First-principles data

GGA-PBEsol run on TiNbN2 (#12) finished: shortest distance from N to its first shell of neighbours = 2.077 Å, longest distance from N to its first shell of neighbours = 2.190 Å
DFT-LDA run on Ge2SiN4 (#6) finished: shortest distance from N to its first shell of neighbours = 1.732 Å, longest distance from N to its first shell of neighbours = 1.857 Å
DFT-LDA run on Sc2InN3 (#12) finished: shortest distance from N to its first shell of neighbours = 2.163 Å, longest distance from N to its first shell of neighbours = 2.347 Å
r²SCAN run on InGa2Al3N6 (#8) finished: shortest distance from N to its first shell of neighbours = 1.849 Å, longest distance from N to its first shell of neighbours = 2.156 Å
GGA-PBEsol run on Sc2In3GaN6 (#8) finished: shortest distance from N to its first shell of neighbours = 2.137 Å, longest distance from N to its first shell of neighbours = 2.423 Å
r²SCAN run on Y2Sc3N5 (#12) finished: shortest distance from N to its first shell of neighbours = 2.201 Å, longest distance from N to its first shell of neighbours = 2.446 Å
r²SCAN run on SnGe2N4 (#11) finished: shortest distance from N to its first shell of neighbours = 1.832 Å, longest distance from N to its first shell of neighbours = 2.053 Å
GGA-PBEsol run on Y3Sc2InN6 (#8) finished: shortest distance from N to its first shell of neighbours = 2.256 Å, longest distance from N to its first shell of neighbours = 2.431 Å